First-principles data

According to LDA + Kubo-Greenwood on PBEsol geometries, amorphous-phase Ir65Ti35 (generated by the melt-quench method, ionic motion neglected) (remark: the same calculation in r2SCAN missed its lab check on glasses; a learned potential made the glass) has a ρ_res of 159 uOhm cm.
According to PBEsol + Kubo-Greenwood, germanium atoms randomly occupying copper lattice sites in cubic copper (Fm-3m, cubic) (N_defects/N_sites = 2.9/100, static ions, directional average) has a ρ_0 of 7.4 uOhm cm and a specific residual resistivity of the defects ρ_0/c of 2.6 μΩ cm per % of sites.
At the LDA + Kubo-Greenwood on PBEsol geometries level, amorphous-phase Ir48Ta12N40 (generated by the melt-quench method, ionic motion neglected) (remark: the same calculation in r2SCAN missed its lab check on glasses; some light atoms bonded to each other; its elements have begun to separate, so it may depend on the cell's size; not fully relaxed; a learned potential made the glass) shows a ρ_res of 219 uOhm cm.
According to LDA + Kubo-Greenwood on PBEsol geometries, amorphous-phase Mo72Si18O10 (generated by the melt-quench method, ionic motion neglected) (remark: the same calculation in r2SCAN missed its lab check on glasses; a learned potential made the glass) has a ρ_res of 146 uOhm cm.
According to r2SCAN + Kubo-Greenwood on PBEsol geometries, chlorine atoms randomly occupying aluminum lattice sites in cubic scandium trialuminide (Pm-3m, cubic) (16% of Al sites, equivalent to 12.0 per 100 total lattice sites, no thermal vibrations, isotropic average) (remark: many defects may have changed form on relaxing) has a ρ_0 of 160 uOhm cm and a specific residual resistivity of the defects ρ_0/c of 13 μΩ cm per % of sites.
According to r2SCAN + Kubo-Greenwood on PBEsol geometries, nickel atoms randomly occupying silicon lattice sites in orthorhombic dinickel silicide (Pnma, orthorhombic) (defect site fraction 12.0/100 overall, 36% on Si sites, FM initial guess, static ions, mean over x, y and z, σ = σ_↑ + σ_↓) (remark: spin mixing could raise it; a cell changed shape, which a film might not allow; this functional tends to overestimate metals' moments) has a ρ_0 of 63.5 uOhm cm and a specific residual resistivity of the defects ρ_0/c of 5.3 μΩ cm per % of sites.
According to LDA + Kubo-Greenwood on PBEsol geometries, amorphous-phase Ta54Al36N10 (generated by the melt-quench method, ionic motion neglected) (remark: the same calculation in r2SCAN missed its lab check on glasses; a learned potential made the glass) has a ρ_res of 190 uOhm cm.
According to PBEsol + Kubo-Greenwood, molybdenum atoms randomly occupying nickel lattice sites in orthorhombic nickel monosilicide (Pnma, orthorhombic) (24% of Ni sites, equivalent to 12.0 per 100 total lattice sites, no thermal vibrations, isotropic average) (remark: a cell changed shape, which a film might not allow) has a ρ_0 of 208 uOhm cm and a specific residual resistivity of the defects ρ_0/c of 17 μΩ cm per % of sites.
According to r2SCAN + Kubo-Greenwood on PBEsol geometries, zinc atoms randomly occupying aluminum lattice sites in cubic nickel monoaluminide (Pm-3m, cubic) (12% of Al sites, equivalent to 6.1 per 100 total lattice sites, no thermal vibrations, isotropic average) has a ρ_0 of 2.5 uOhm cm and a specific residual resistivity of the defects ρ_0/c of 0.41 μΩ cm per % of sites.
At the r2SCAN + Kubo-Greenwood on PBEsol geometries level, random vacancies on the Si sublattice of hexagonal vanadium disilicide (P6222, hexagonal) (defect site fraction 3.2/100 overall, 5% on Si sites, FM initial guess, static ions, mean over x, y and z, σ = σ_↑ + σ_↓) (remark: spin mixing could raise it; the host has few or slow carriers, so it may be off severalfold; some moments ended antiparallel, which may not be the lowest order; this functional tends to overestimate metals' moments) shows a ρ_0 of 129 uOhm cm and a specific residual resistivity of the defects ρ_0/c of 41 μΩ cm per % of sites.
According to PBEsol + Kubo-Greenwood, random substitution of tungsten by vanadium in cubic wolfram (Im-3m, cubic) (N_defects/N_sites = 25.0/100, static ions, directional average) (remark: the extrapolation to zero broadening is over 20% unsure; spin-orbit coupling, which is left out, would probably raise it) has a ρ_0 of 3.7 uOhm cm and a specific residual resistivity of the defects ρ_0/c of 0.15 μΩ cm per % of sites.
At the LDA + Kubo-Greenwood on PBEsol geometries level, randomly placed Nb atoms on Ta sites in Ta (Im-3m) (6.0 per 100 lattice sites, atoms at rest, averaged over directions) (remark: spin-orbit coupling, which is left out, would probably raise it) shows a ρ_0 of 0.83 uOhm cm and a specific residual resistivity of the defects ρ_0/c of 0.14 μΩ cm per % of sites.
According to PBEsol + Kubo-Greenwood, tungsten atoms randomly occupying rhodium lattice sites in cubic metallic rhodium (Fm-3m, cubic) (N_defects/N_sites = 5.8/100, static ions, directional average) has a ρ_0 of 13.6 uOhm cm and a specific residual resistivity of the defects ρ_0/c of 2.4 μΩ cm per % of sites.
At the r2SCAN + Kubo-Greenwood on PBEsol geometries level, argon atoms randomly occupying silicon lattice sites in orthorhombic titanium disilicide (Fddd, orthorhombic) (9% of Si sites, equivalent to 6.2 per 100 total lattice sites, no thermal vibrations, isotropic average) (remark: many defects may have changed form on relaxing) shows a ρ_0 of 145 uOhm cm and a specific residual resistivity of the defects ρ_0/c of 23 μΩ cm per % of sites.
According to LDA + Kubo-Greenwood on PBEsol geometries, amorphous-phase Ta72Al18N10 (generated by the melt-quench method, ionic motion neglected) (remark: the same calculation in r2SCAN missed its lab check on glasses; a learned potential made the glass) has a ρ_res of 155 uOhm cm.
At the LDA + Kubo-Greenwood on PBEsol geometries level, amorphous-phase Ti48C12N40 (generated by the melt-quench method, ionic motion neglected) (remark: the same calculation in r2SCAN missed its lab check on glasses; some light atoms bonded to each other; a learned potential made the glass) shows a ρ_res of 278 uOhm cm.
According to LDA + Kubo-Greenwood on PBEsol geometries, amorphous-phase Ru45Al30C25 (generated by the melt-quench method, ionic motion neglected) (remark: the same calculation in r2SCAN missed its lab check on glasses; some light atoms bonded to each other; a learned potential made the glass) has a ρ_res of 262 uOhm cm.
At the PBEsol + Kubo-Greenwood level, zirconium atoms randomly occupying molybdenum lattice sites in cubic molybdenum (Im-3m, cubic) (N_defects/N_sites = 6.0/100, static ions, directional average) shows a ρ_0 of 6.1 uOhm cm and a specific residual resistivity of the defects ρ_0/c of 1.0 μΩ cm per % of sites.
At the LDA + Kubo-Greenwood on PBEsol geometries level, amorphous-phase Cu2Al3 (generated by the melt-quench method, ionic motion neglected) (remark: the same calculation in r2SCAN missed its lab check on glasses; a learned potential made the glass) shows a ρ_res of 52.9 uOhm cm.
At the LDA + Kubo-Greenwood on PBEsol geometries level, amorphous Ir45Ta30N25 (melt-quenched, atoms at rest) (remark: the same calculation in r2SCAN missed its lab check on glasses; a learned potential made the glass) shows a ρ_res of 228 uOhm cm.
At the LDA + Kubo-Greenwood on PBEsol geometries level, amorphous-phase Ir50Ta50 (generated by the melt-quench method, ionic motion neglected) (remark: the same calculation in r2SCAN missed its lab check on glasses; a learned potential made the glass) shows a ρ_res of 165 uOhm cm.
At the PBEsol + Kubo-Greenwood level, indium atoms randomly occupying silicon lattice sites in cubic cobalt disilicide (Fm-3m, cubic) (18% of Si sites, equivalent to 12.1 per 100 total lattice sites, no thermal vibrations, isotropic average) shows a ρ_0 of 77.2 uOhm cm and a specific residual resistivity of the defects ρ_0/c of 6.4 μΩ cm per % of sites.
At the LDA + Kubo-Greenwood on PBEsol geometries level, amorphous Ti36Si54C10 (melt-quenched, atoms at rest) (remark: the same calculation in r2SCAN missed its lab check on glasses; glasses richer in Si come out far too low; some light atoms bonded to each other; a learned potential made the glass) shows a ρ_res of 182 uOhm cm.
At the r2SCAN + Kubo-Greenwood on PBEsol geometries level, argon atoms randomly occupying aluminum lattice sites in cubic aluminium (Fm-3m, cubic) (N_defects/N_sites = 2.9/100, static ions, directional average) (remark: many defects may have changed form on relaxing) shows a ρ_0 of 11.0 uOhm cm and a specific residual resistivity of the defects ρ_0/c of 3.8 μΩ cm per % of sites.
At the LDA + Kubo-Greenwood on PBEsol geometries level, amorphous-phase Ti30Al45N25 (generated by the melt-quench method, ionic motion neglected) (remark: the same calculation in r2SCAN missed its lab check on glasses; its elements have begun to separate, so it may depend on the cell's size; a learned potential made the glass) shows a ρ_res of 188 uOhm cm.
According to PBEsol + Kubo-Greenwood, randomly placed S atoms on Ru sites in Ru (P63/mmc) (6.2 per 100 lattice sites, atoms at rest, averaged over directions) has a ρ_0 of 49.0 uOhm cm and a specific residual resistivity of the defects ρ_0/c of 7.8 μΩ cm per % of sites.
At the LDA + Kubo-Greenwood on PBEsol geometries level, amorphous-phase Ti45C30N25 (generated by the melt-quench method, ionic motion neglected) (remark: the same calculation in r2SCAN missed its lab check on glasses; the true value may be far higher, owing to localization; some light atoms bonded to each other; a learned potential made the glass) shows a ρ_res of 283 uOhm cm.
At the LDA + Kubo-Greenwood on PBEsol geometries level, sulfur atoms randomly occupying iridium lattice sites in cubic iridium (Fm-3m, cubic) (N_defects/N_sites = 2.9/100, static ions, directional average) (remark: not fully relaxed) shows a ρ_0 of 14.3 uOhm cm and a specific residual resistivity of the defects ρ_0/c of 5.0 μΩ cm per % of sites.
At the LDA + Kubo-Greenwood on PBEsol geometries level, amorphous-phase Mo36Si24O40 (generated by the melt-quench method, ionic motion neglected) (remark: the same calculation in r2SCAN missed its lab check on glasses; the true value may be far higher, owing to localization; glasses richer in Si come out far too low; its elements have begun to separate, so it may depend on the cell's size; a learned potential made the glass) shows a ρ_res of 536 uOhm cm.
According to LDA + Kubo-Greenwood on PBEsol geometries, amorphous LaSi2 (melt-quenched, atoms at rest) (remark: the same calculation in r2SCAN missed its lab check on glasses; such Si-rich glasses come out far too low; a learned potential made the glass) has a ρ_res of 228 uOhm cm.
At the PBEsol + Kubo-Greenwood level, randomly placed F atoms on Ir sites in IrAl (Pm-3m) (6.1 per 100 lattice sites, or 12% of the Ir sites, atoms at rest, averaged over directions) (remark: spin-orbit coupling, which is left out, would probably raise it; many defects may have changed form on relaxing; not fully relaxed) shows a ρ_0 of 140 uOhm cm and a specific residual resistivity of the defects ρ_0/c of 23 μΩ cm per % of sites.
At the LDA + Kubo-Greenwood on PBEsol geometries level, amorphous-phase Ta36Si54C10 (generated by the melt-quench method, ionic motion neglected) (remark: the same calculation in r2SCAN missed its lab check on glasses; glasses richer in Si come out far too low; some light atoms bonded to each other; a learned potential made the glass) shows a ρ_res of 171 uOhm cm.